DD-PBE0 on HSE06 geometries gives the H-H pair (H_i–H_i) in C-type yttria (charge -1, spin 1/2, about C3 symmetry, nucleus: Y with 6 O at 2.26 to 2.32 Å and 1 H at 2.46 Å, 2.46 Å from the atom with the most spin, mean of 3 alike) (remark: this charge is never the stable one; the isotropic part lacks core polarization) a ⁸⁹Y Fermi contact coupling a_iso of 7.92 MHz and an A_dip(⁸⁹Y) (A∥ = A_iso + 2A_dip) of -0.21 MHz.